With HSE06, we obtain for $\mathrm{Ni_{i}}$ in GaN (gallium nitride) (charge +1, spin 1/2, about Cs symmetry, nucleus: Ga with 4 N at 1.90 to 2.04 Å and 1 Ni at 2.38 Å, 2.38 Å from the atom with the most spin) (remark: the isotropic part lacks core polarization) a smallest-magnitude principal value of the ⁶⁹Ga hyperfine tensor of -7.95 MHz, a ⁶⁹Ga principal hyperfine coupling constant (second largest in magnitude) of -17.4 MHz and a principal value of A(⁶⁹Ga) with the greatest magnitude of -18.4 MHz.
Calculations on $\mathrm{Zn_{Ga}}$ in InGaZnO$_4$ (indium gallium zinc oxide) [P2/m, no. 10] (Ga and Zn ordered in rows, charge +1, spin 1, about Cs symmetry, nucleus: Ga with 5 O at 1.85 to 2.15 Å, 1.93 Å from the atom with the most spin, mean of 2 alike) with HSE06 (remark: the isotropic part lacks core polarization) yield a smallest-magnitude principal value of the ⁶⁹Ga hyperfine tensor of -32.6 MHz, a ⁶⁹Ga principal hyperfine coupling constant (second largest in magnitude) of -33.6 MHz and a principal value of A(⁶⁹Ga) with the greatest magnitude of -34.4 MHz.